Simulation summary

r2SCAN on r2SCAN+rVV10 geometries predicts that the 180° domain wall on (11-20) in wurtzite Al0.875B0.125N (the armchair inversion boundary, one random arrangement of 240 sites) (remark: not checked against measurements) has a domain wall energy per unit area of 302 mJ/m² and a mean ΔE_DW,mig (flat wall, single step) of 274 mJ/m².
optB88-vdW//rev-vdW-DF2 predicts that the surface reaction CH₃_ads → CH₂_ads + H_ads on Al₃Sc(111), Al/Sc termination (remark: not checked against measurements) has a surface reaction energy ΔE, each adsorbate in its own cell of -0.34 eV.